Calculated properties

DFT-LDA predicts that a (110)-oriented surface of La2CuSi (lanthanum copper silicide) (space group P4/mmm, #123) (10.3 Å thin film) has a mean density of states in a window of roughly ±0.2 eV centred on EF of 0.769 states/eV per atom.